{"compound": "Li2Cr2O7", "space_group": "P-31m", "method": "r²SCAN", "volume per atom [Å³/atom]": 13.6}